At the r²SCAN's bands fitted to HSE06's (with spin-orbit coupling) level, P4Se3 (tetraphosphorus triselenide) (space group Pnma) shows a HSE06+SOC band gap of the bands used (negative for band overlap) of 2.74 eV.
At the r²SCAN's bands fitted to HSE06's (with spin-orbit coupling) level, Cd2ScLaLi2Sb4 (space group P-3m1) (temperature: 300, bands: hse06, doping: 20) shows a HSE06+SOC band gap of the bands used (negative for band overlap) of 0.07 eV.
According to r²SCAN's bands fitted to HSE06's (with spin-orbit coupling), Bi2Sr3O (space group Pbam) (temperature: 300, bands: hse06, doping: 20) has a HSE06+SOC band gap of the bands used (negative for band overlap) of 0.07 eV.
According to r²SCAN's bands fitted to HSE06's (with spin-orbit coupling), BiLa2O2 (space group Cmcm) (temperature: 300, bands: hse06, doping: 20) has a HSE06+SOC band gap of the bands used (negative for band overlap) of -0.01 eV.
According to r²SCAN's bands fitted to HSE06's (with spin-orbit coupling), Cu3AgO2 (space group I4132) (temperature: 600, bands: hse06, doping: 21) has a HSE06+SOC band gap of the bands used (negative for band overlap) of 1.56 eV.
At the r²SCAN's bands fitted to HSE06's (with spin-orbit coupling) level, HfSe (space group P-6m2) shows a HSE06+SOC band gap of the bands used (negative for band overlap) of -0.18 eV.
At the r²SCAN's bands fitted to HSE06's (with spin-orbit coupling) level, Sr4PtAs2 (space group I-42d) (temperature: 600, bands: hse06, doping: 19) shows a HSE06+SOC band gap of the bands used (negative for band overlap) of 1.41 eV.
At the r²SCAN's bands fitted to HSE06's (with spin-orbit coupling) level, Ni3Co2Ti4ScLi3Ge5 (space group C2) shows a HSE06+SOC band gap of the bands used (negative for band overlap) of 1.14 eV.
At the r²SCAN's bands fitted to HSE06's (with spin-orbit coupling) level, In4Te2S (space group Pnnm) (temperature: 600, bands: hse06, doping: 19) shows a HSE06+SOC band gap of the bands used (negative for band overlap) of 0.43 eV.
At the r²SCAN's bands fitted to HSE06's (with spin-orbit coupling) level, PbBa3Te4 (space group Cmcm) (temperature: 600, bands: hse06, doping: 21) shows a HSE06+SOC band gap of the bands used (negative for band overlap) of 1.63 eV.
According to r²SCAN's bands fitted to HSE06's (with spin-orbit coupling), SnS (stannous sulfide) (space group P41212) (temperature: 600, bands: hse06, doping: 19) has a HSE06+SOC band gap of the bands used (negative for band overlap) of 1.01 eV.
At the r²SCAN's bands fitted to HSE06's (with spin-orbit coupling) level, CuBO2 (space group R-3m) (temperature: 600, bands: hse06, doping: 21) shows a HSE06+SOC band gap of the bands used (negative for band overlap) of 2.94 eV.
At the r²SCAN's bands fitted to HSE06's (with spin-orbit coupling) level, CaGeTe2 (space group R-3m) shows a HSE06+SOC band gap of the bands used (negative for band overlap) of 1.85 eV.
At the r²SCAN's bands fitted to HSE06's (with spin-orbit coupling) level, BiSn2Ga (space group I-42d) shows a HSE06+SOC band gap of the bands used (negative for band overlap) of -0.51 eV.
According to r²SCAN's bands fitted to HSE06's (with spin-orbit coupling), rhombohedral GST-124 (temperature: 600, bands: hse06, doping: 20) has a HSE06+SOC band gap of the bands used (negative for band overlap) of 0.21 eV.
According to r²SCAN's bands fitted to HSE06's (with spin-orbit coupling), HgCu2SiS4 (space group I-4) (temperature: 600, bands: hse06, doping: 21) has a HSE06+SOC band gap of the bands used (negative for band overlap) of 1.99 eV.
According to r²SCAN's bands fitted to HSE06's (with spin-orbit coupling), Co5Ta2Hf3Li3Ge5 (space group C2) (temperature: 600, bands: hse06, doping: 21) has a HSE06+SOC band gap of the bands used (negative for band overlap) of 1.64 eV.
According to r²SCAN's bands fitted to HSE06's (with spin-orbit coupling), realgar (arsenic monosulfide) has a HSE06+SOC band gap of the bands used (negative for band overlap) of 2.54 eV.
At the r²SCAN's bands fitted to HSE06's (with spin-orbit coupling) level, WSi2 (tungsten silicide) (space group Cccm) shows a HSE06+SOC band gap of the bands used (negative for band overlap) of -0.25 eV.
According to r²SCAN's bands fitted to HSE06's (with spin-orbit coupling), CrSi2 (chromium disilicide) (space group I4/mmm) has a HSE06+SOC band gap of the bands used (negative for band overlap) of -0.05 eV.
According to r²SCAN's bands fitted to HSE06's (with spin-orbit coupling), SnSr3I2 (space group C2/m) (temperature: 900, bands: hse06, doping: 19) has a HSE06+SOC band gap of the bands used (negative for band overlap) of 0.71 eV.
At the r²SCAN's bands fitted to HSE06's (with spin-orbit coupling) level, NbTlS3 (space group Pnma) (temperature: 600, bands: hse06, doping: 19) shows a HSE06+SOC band gap of the bands used (negative for band overlap) of 0.87 eV.
At the r²SCAN's bands fitted to HSE06's (with spin-orbit coupling) level, InSiTe3 (space group R-3) (temperature: 600, bands: hse06, doping: 19) shows a HSE06+SOC band gap of the bands used (negative for band overlap) of 1.10 eV.
At the r²SCAN's bands fitted to HSE06's (with spin-orbit coupling) level, SrCaO2 (space group R-3m) (temperature: 600, bands: hse06, doping: 21) shows a HSE06+SOC band gap of the bands used (negative for band overlap) of 4.92 eV.